Simulation summary

Mo(110), with half a layer of O in threefold hollows (2×1), surface Mo atom (bonded to O and 10 Mo, and to Br of the adsorbate; 1.1 Å below the adsorbate-free surface's top heavy atom) beside reacted HBr (split into Br (on Mo) and H (on Mo)), coverage 0.89 per nm² by r2SCAN ΔSCF on r2SCAN+rVV10 geometries (remark: other products may be lower) => Mo 3d5/2 binding energy (referenced to the Fermi level, calibrated to one measured line) 228.10 eV, Mo 3d5/2 CLS relative to the substrate component 0.20 eV, initial-state part of BE(Mo 3d5/2) − BE(substrate Mo 3d5/2) 0.34 eV, Mo 3d5/2 final-state shift vs. the substrate line -0.14 eV